At the r2SCAN+D3(BJ) level, Sn4S3Te5 [#6] (using the W4S3Te5 cell parameters) shows an average nearest-neighbour interatomic distance of 2.616 Å and a mean bond length between the Sn site and its 8 nearest neighbours of 3.014 Å.
At the PBE level, TaNb2TiN4 [#160] (using the TaNb2VN4 cell parameters) shows an average nearest-neighbour interatomic distance of 2.164 Å and a mean bond length between the Ti site and its 6 nearest neighbours of 2.140 Å.
At the r2SCAN level, AlNbRu6 [#123] (under biaxial strain of +3.6% in the (001) plane, other dimensions fixed) shows an average nearest-neighbour interatomic distance of 2.739 Å, a shortest center-to-vertex distance in the Nb coordination polyhedron of 2.795 Å and a first-shell Nb bond distance (max.) of 2.828 Å.
According to PBEsol, a sheet of ScInSe2Te has an average nearest-neighbour interatomic distance of 2.737 Å, a thickness between the outermost atoms of 6.407 Å, an a-axis lattice constant of 3.984 Å and a mean bond length between the In site and its 6 nearest neighbours of 2.874 Å.
At the PBE level, Zr2VRu3Si3 [#38] ([100]–[010] shear strain: +3.6%) shows an average nearest-neighbour interatomic distance of 2.511 Å, a shortest center-to-vertex distance in the V coordination polyhedron of 2.529 Å and a first-shell V bond distance (max.) of 3.054 Å.
According to LDA, MgAl7 [#166] (using the GaAl7 cell parameters) has an average nearest-neighbour interatomic distance of 2.803 Å and a mean bond length between the Mg site and its 12 nearest neighbours of 2.873 Å.
According to r2SCAN, Sc2Si2O7 (scandium disilicate) [#11] (using the Y2Si2O7 cell parameters) has an average nearest-neighbour interatomic distance of 1.703 Å and a mean bond length between the Sc site and its 7 nearest neighbours of 2.359 Å.
At the PBE+D3(BJ) level, TaNb2Se6 [#12] (under biaxial strain of +3% in the (001) plane, other dimensions fixed) shows an average nearest-neighbour interatomic distance of 2.588 Å, a shortest center-to-vertex distance in the Nb coordination polyhedron of 2.570 Å and a first-shell Nb bond distance (max.) of 2.706 Å.
According to PBEsol, SrHfCu8Ge2 [#65] (under biaxial strain of -2.4% in the (010) plane, other dimensions fixed) has an average nearest-neighbour interatomic distance of 2.491 Å, a shortest center-to-vertex distance in the Sr coordination polyhedron of 2.822 Å and a first-shell Sr bond distance (max.) of 2.860 Å.
According to PBEsol, Hf2Zr2C3N [R3m] (+3% uniaxial strain along [0001], other dimensions held) has an average nearest-neighbour interatomic distance of 2.300 Å, a shortest center-to-vertex distance in the Zr coordination polyhedron of 2.287 Å and a first-shell Zr bond distance (max.) of 2.374 Å.
According to rev-vdW-DF2, Ge2SbGaTe5 [#156] (under biaxial strain of +1.5% in the (0001) plane, other dimensions fixed) has an average nearest-neighbour interatomic distance of 2.949 Å, a shortest center-to-vertex distance in the Sb coordination polyhedron of 3.019 Å and a first-shell Sb bond distance (max.) of 3.205 Å.
At the PBE level, Al3In [#221] (under biaxial strain of +1.5% in the (111) plane, other dimensions fixed) shows an average nearest-neighbour interatomic distance of 3.022 Å, a shortest center-to-vertex distance in the In coordination polyhedron of 3.022 Å and a first-shell In bond distance (max.) of 3.052 Å.
According to r2SCAN, Ti3VAl2C2 [#156] (under biaxial strain of +2% in the (0001) plane, other dimensions fixed) has an average nearest-neighbour interatomic distance of 2.285 Å, a shortest center-to-vertex distance in the Al coordination polyhedron of 2.788 Å and a first-shell Al bond distance (max.) of 3.068 Å.
According to PBEsol, SrCd2O3 [Cmmm] (on the lattice of SrMn2O3) has an average nearest-neighbour interatomic distance of 2.054 Å and a mean bond length between the Cd site and its 4 nearest neighbours of 2.028 Å.
According to PBEsol, LaTe (lanthanum monotelluride) [#225] (using the LaSe cell parameters) has an average nearest-neighbour interatomic distance of 3.010 Å and a mean bond length between the Te site and its 6 nearest neighbours of 3.010 Å.
According to r2SCAN, Ta2O5 (tantalum(V) oxide) [#59] (remark: doubtful) has an average nearest-neighbour interatomic distance of 1.902 Å.
According to PBE, Fe4PtNi3 [#65] (+2% strain along [010], no Poisson relaxation) has an average nearest-neighbour interatomic distance of 2.529 Å, a shortest center-to-vertex distance in the Pt coordination polyhedron of 2.566 Å and a first-shell Pt bond distance (max.) of 2.621 Å.
According to PBE, WMoCuAl5 [#123] (under biaxial strain of +3% in the (110) plane, other dimensions fixed) has an average nearest-neighbour interatomic distance of 2.672 Å, a shortest center-to-vertex distance in the W coordination polyhedron of 2.672 Å and a first-shell W bond distance (max.) of 2.787 Å.
At the PBEsol level, a sheet of WTe2 (+0.8% biaxial strain in its plane) shows an average nearest-neighbour interatomic distance of 2.737 Å, a thickness between the outermost atoms of 4.147 Å, a shortest center-to-vertex distance in the W coordination polyhedron of 2.697 Å and a first-shell W bond distance (max.) of 2.842 Å.
According to r2SCAN+D3(BJ), In3GaSe3S [#156] ([1-100]–[0001] shear strain: +4.5%) has an average nearest-neighbour interatomic distance of 2.567 Å, a shortest center-to-vertex distance in the In coordination polyhedron of 2.531 Å and a first-shell In bond distance (max.) of 2.784 Å.
At the LDA level, MnCrAl2 [#225] (using the MnCrGa2 cell parameters) shows an average nearest-neighbour interatomic distance of 2.522 Å and a mean bond length between the Al site and its 8 nearest neighbours of 2.522 Å.
According to PBEsol, TiBiFe2O6 [R3] (+4.5% biaxial strain in the (0001) plane, other dimensions held) has an average nearest-neighbour interatomic distance of 2.020 Å, a shortest center-to-vertex distance in the Bi coordination polyhedron of 2.355 Å and a first-shell Bi bond distance (max.) of 2.462 Å.
At the PBE level, SrCoSeO2 [P4/mmm] (on the lattice of SrCoSO2) shows an average nearest-neighbour interatomic distance of 2.212 Å and a mean bond length between the Se site and its 2 nearest neighbours of 2.354 Å.
According to PBE, BaSrHf2O6 [#123] (using the BaSrTi2O6 cell parameters) has an average nearest-neighbour interatomic distance of 2.150 Å and a mean bond length between the Hf site and its 6 nearest neighbours of 1.994 Å.